DFT results

| compound | case | functional | remark | result |
|---|---|---|---|---|
| amorphous In-Ga-Zn-O (In:Ga:Zn = 4:2:3) | O atom (of those within 4 Å) whose 1s level changes most at interstitial H (charge -1) | r²SCAN | such values missed their lab check; a learned potential made the glass; some sites include a lasting rearrangement of the glass; most sites probably have a lower form | mean absolute ¹⁷O NQCC (C_Q) of 24 oxygen sites 3.48 MHz; ¹⁷O NMR quadrupolar coupling magnitude abs(C_Q), lowest of 24 sites 1.35 MHz; largest absolute ¹⁷O quadrupole coupling constant C_Q among 24 sites 5.67 MHz; spread (1 s.d.) in the absolute value of the nuclear quadrupole coupling constant C_Q of ¹⁷O among 24 sites 1.28 MHz |
| amorphous In-Ga-Zn oxide (In:Ga:Zn = 2:1:1) | hydroxyl's O at an O vacancy holding two H (charge +2) | r²SCAN | such values missed their lab check; a learned potential made the glass; some sites include a lasting rearrangement of the glass | mean absolute ¹⁷O NQCC (C_Q) of 8 oxygen sites 5.88 MHz; ¹⁷O NMR quadrupolar coupling magnitude abs(C_Q), lowest of 8 sites 4.65 MHz; largest absolute ¹⁷O quadrupole coupling constant C_Q among 8 sites 6.68 MHz; spread (1 s.d.) in the absolute value of the nuclear quadrupole coupling constant C_Q of ¹⁷O among 8 sites 0.77 MHz |
| amorphous In-Ga-Zn-O (In:Ga:Zn = 3:2:1) | O atom (of those within 4 Å) whose 1s level changes most at an O vacancy (charge 0) | LAK on r2SCAN geometries | such values missed their lab check; a learned potential made the glass; some sites may ionize in a larger cell; some sites aren't minima in HSE06; some sites include a lasting rearrangement of the glass | ¹⁷O quadrupole coupling constant magnitude C_Q averaged over the 7 sites where the ¹⁷O bonds to 1 In, 1 Ga and 1 Zn 4.58 MHz |
| amorphous ternary oxide containing indium and zinc in a mole ratio of 1 to 5 | hydroxyl's O at interstitial H (charge +1) | HSE06 on r2SCAN geometries | such values missed their lab check; a learned potential made the glass; some sites include a lasting rearrangement of the glass | mean absolute ¹⁷O NQCC (C_Q) of 27 oxygen sites 4.88 MHz; ¹⁷O NMR quadrupolar coupling magnitude abs(C_Q), lowest of 27 sites 2.86 MHz; largest absolute ¹⁷O quadrupole coupling constant C_Q among 27 sites 7.19 MHz; spread (1 s.d.) in the absolute value of the nuclear quadrupole coupling constant C_Q of ¹⁷O among 27 sites 1.35 MHz; average absolute ¹⁷O quadrupole coupling constant C_Q for the 6 sites where O is bonded to 1 In and 2 Zn 4.53 MHz; magnitude of the ¹⁷O quadrupole coupling constant C_Q (e²qQ/h), mean of 19 sites bonded to 3 Zn 5.01 MHz |
| amorphous ternary oxide containing indium and gallium in a mole ratio of 3 to 1 | O atom (of those within 4 Å) whose 1s level changes most at an O vacancy (charge +2) | HSE06 on r2SCAN geometries | such values missed their lab check; a learned potential made the glass; some sites aren't minima in HSE06; some sites include a lasting rearrangement of the glass | mean absolute ¹⁷O NQCC (C_Q) of 35 oxygen sites 3.85 MHz; ¹⁷O NMR quadrupolar coupling magnitude abs(C_Q), lowest of 35 sites 1.13 MHz; largest absolute ¹⁷O quadrupole coupling constant C_Q among 35 sites 6.37 MHz; spread (1 s.d.) in the absolute value of the nuclear quadrupole coupling constant C_Q of ¹⁷O among 35 sites 1.41 MHz; average absolute ¹⁷O quadrupole coupling constant C_Q for the 7 sites where O is bonded to 2 In and 1 Ga 4.93 MHz; average absolute ¹⁷O quadrupole coupling constant C_Q for the 6 sites where O is bonded to 2 In and 2 Ga 3.32 MHz |